DFT results

According to PBE, CaY2Ni3Sb3 (calcium yttrium nickel antimonide) (Imm2) has a heat of formation of -0.79 eV per atom.

At the HSE06 with spin-orbit coupling level, PbBi2Se4 (lead bismuth selenide) (R-3m) shows a calculated bandgap of 0.00 eV. When it is measured, the band gap is 0.32 eV.